Crystal & Space group & Theory & Result \\
\hline
Al₃PS₆ & P31m & r2SCAN+rVV10 & density 2.34 g/cm³; cohesive energy 4.27 eV/atom \\
Co3WN5 & P3m1 & r2SCAN meta-GGA & density 8.23 g/cm³; energy above competing phases 151 meV/atom; cohesive energy 5.13 eV/atom; states at Fermi level 0.37 per eV per atom \\
Mo₅N₆ & P6₃22 & r2SCAN+rVV10 & density 8.23 g/cm³; cohesive energy 6.02 eV/atom; states at Fermi level 0.05 per eV per atom \\
Ta₃AgSi & Cm & r2SCAN meta-GGA & density 13.35 g/cm³; energy above competing phases 114 meV/atom; cohesive energy 6.55 eV/atom; states at Fermi level 0.53 per eV per atom \\